First-principles data

Y3InTe6 (yttrium indium telluride) (Cmc21); r2SCAN+rVV10; mean Bader charge (Y) 1.85 e; mean Bader charge (In) 0.81 e; mean Bader charge (Te) -1.06 e
La2Ti3O9 (lanthanum titanium oxide) (P21); DFT-r2SCAN; nearest neighbours (Ti–O) 1.75 Å; nearest neighbours (La–O) 2.34 Å